When Fe7Co4Ga [P-1, no. 2] is calculated with r2SCAN, the bulk modulus is 183 GPa. When Cd3Se2S [Cc, no. 9] is calculated with r2SCAN, the bulk modulus is 54 GPa. We ran r2SCAN on Ni2Ir13 [P-1, no. 2] and found that its bulk modulus is 349 GPa. We ran r2SCAN on Sc2NiAg [P4/mmm, no. 123] and found that its bulk modulus is 99 GPa. We ran r2SCAN on Mg2RhGe2 [C2/m, no. 12] and found that its bulk modulus is 89 GPa. We ran PBEsol on ScTi2Sn [Cmcm, no. 63] and found that its bulk modulus is 95 GPa. When Sr4Hf3O10 [I4/mmm, no. 139] is calculated with r2SCAN, the bulk modulus is 153 GPa. We ran r2SCAN on C40 tungsten silicide and found that its bulk modulus is 238 GPa. When WSi2 (I4/mmm) is measured, the bulk modulus is 222 GPa. When NiGeTeO6 [P42nm, no. 102] is calculated with r²SCAN+U, the bulk modulus is 212 GPa. We ran r2SCAN on Hf6C2N3 [P-31m, no. 162] and found that its bulk modulus is 227 GPa. We ran r2SCAN on Ru4Ir3 [P63/m] and found that its bulk modulus is 358 GPa. When TmCrO3 [Pnma] is calculated with r²SCAN+U+rVV10, the bulk modulus is 221 GPa. When CaPb2TeO6 [R-3, no. 148] is calculated with r²SCAN+rVV10, the bulk modulus is 109 GPa. When LaCu2Sb2 [P4/nmm, no. 129] is calculated with r2SCAN, the bulk modulus is 81 GPa. We ran r²SCAN+U on Sr14Fe14O39 [P1] and found that its bulk modulus is 142 GPa. We ran r²SCAN+rVV10 on Mg2MnF6 [P42/mnm, no. 136] and found that its bulk modulus is 105 GPa. We ran r²SCAN+rVV10 on RbCu3S2 [C2/m, no. 12] and found that its bulk modulus is 53 GPa. We ran r2SCAN on ZrTi4N6 [Cmcm, no. 63] and found that its bulk modulus is 264 GPa. When Li17RhTa18O36 [P-3m1, no. 164] is calculated with r2SCAN, the bulk modulus is 174 GPa. We ran r²SCAN+rVV10 on dialuminum trisulfide [R-3m, no. 166] and found that its bulk modulus is 47 GPa. We ran r2SCAN on K2PbIn2O6 [C2/m, no. 12] and found that its bulk modulus is 76 GPa. When Y2RhSi [Amm2, no. 38] is calculated with r2SCAN, the bulk modulus is 90 GPa. We ran r2SCAN on CoCu3Al6 [P3m1, no. 156] and found that its bulk modulus is 127 GPa. When Ca2AgSbO6 [P21/c, no. 14] is calculated with r2SCAN, the bulk modulus is 110 GPa. We ran r2SCAN on orthorhombic barium digermanide and found that its bulk modulus is 32 GPa. When Mg15Al [P-6m2, no. 187] is calculated with r2SCAN, the bulk modulus is 42 GPa. When Sr5Cu2O8 [I4/mmm, no. 139] is calculated with r²SCAN+U, the bulk modulus is 106 GPa. When V2SiO5 [P-1, no. 2] is calculated with r2SCAN, the bulk modulus is 159 GPa. When La3Co4Si4 [Immm, no. 71] is calculated with r2SCAN, the bulk modulus is 93 GPa. When o-trizirconium tetranitride is calculated with r²SCAN+D4, the bulk modulus is 209 GPa. In the lab, Zr3N4 (cubic, I-43d) shows a bulk modulus of 224 GPa. We ran r2SCAN on TiSi2O6 [C2] and found that its bulk modulus is 23 GPa. We ran r²SCAN+rVV10 on Ca2Ni3O8 [C2/m, no. 12] and found that its bulk modulus is 151 GPa.